First-principles data

La$_2$PTe in R$\bar{3}$m, no. 166, using the La$_2$AsTe cell parameters | SevenNet-l3i5 (machine-learned potential) | lowest optical phonon at the zone centre (negative if imaginary) 80.26 cm⁻¹